r²SCAN run on LaAgO2 (P63/mmc) finished: dNN(Ag–O) = 2.04 Å, dNN(La–O) = 2.44 Å
r²SCAN run on Pr7Pt3 (P63mc) finished: electron-phonon interaction constant λel-ph = 0.64, relative contribution of the three lowest phonon branches to λ = 10 %, critical temperature for superconductivity with the 4f electrons treated as nonmagnetic = 1.6 K, anisotropic superconducting Tc neglecting 4f magnetic moments = 1.5 K, McMillan Tc neglecting 4f magnetic moments = 1.8 K, Allen–Dynes Tc neglecting 4f magnetic moments = 1.8 K
r2SCAN+SOC run on CsBePO4 (Pnma), holes finished: S at carrier concentration 1e+18 cm⁻³ and T = 900 K = 755 uV/K, S at carrier concentration 1e+19 cm⁻³ and T = 900 K = 557 uV/K, S at carrier concentration 1e+20 cm⁻³ and T = 900 K = 359 uV/K, S at carrier concentration 1e+21 cm⁻³ and T = 900 K = 165 uV/K
r2SCAN+SOC run on Cs2PdI2Cl4 (I4/mmm) (remark: The undoped crystal's own electrons and holes change the coefficient by 10 μV/K or more up to 10¹⁸ per cm³ at 600 K and up to 10¹⁹ at 900 K, and the second set's often at heavier doping and lower temperature too. Those values, of which some even have their sign reversed, hang on the gap, and on giving electrons and holes the same relaxation time. r2SCAN usually makes a gap too narrow. HSE06 gives these bands a gap of 1.30 eV) finished: undoped Seebeck coefficient at 600 K in the density-of-states scattering model = -597 uV/K, undoped Seebeck coefficient at 900 K in the density-of-states scattering model = -440 uV/K
r²SCAN run on MnPd2 (Pnma), at 300 K finished: median mean free path of heat-carrying phonons = 11 nm, median group speed of heat-conducting phonon modes = 2.2 km s⁻¹, median phonon scattering time for heat-carrying modes = 4.6 ps
HSE run on CaCoP2O7 (P-1) finished: electronic part of the relative permittivity (εel) = 2.85, refractive index (RI) = 1.69, birefringence magnitude = 0.017, below-bandgap Fresnel reflectance = 0.066, electronic contribution to the polarizability = 11.5 Å³ per formula unit
r2SCAN+SOC run on BiGeTe3 (P-31m), electrons (remark: The undoped crystal's own electrons and holes change the coefficient by 10 μV/K or more up to 10¹⁸ per cm³ at 300 K, up to 10¹⁹ at 600 K and up to 10¹⁹ at 900 K, and the second set's often at heavier doping and lower temperature too. Those values hang on the gap, and on giving electrons and holes the same relaxation time. r2SCAN usually makes a gap too narrow. HSE06 gives these bands a gap of 0.08 eV) finished: peak τ-scaled power factor σS²/τ at 300 K under the constraint abs(S) ≥ 100 μV K⁻¹ = 1.2 ×10¹⁰ W/(m K² s), peak τ-scaled power factor σS²/τ at 600 K under the constraint abs(S) ≥ 100 μV K⁻¹ = 14 ×10¹⁰ W/(m K² s)
r²SCAN run on Sr2ZnSnO5 (Cmc21) finished: phonon cut-off frequency ν_max = 611 cm^-1, ωLO,max at Γ = 606 cm^-1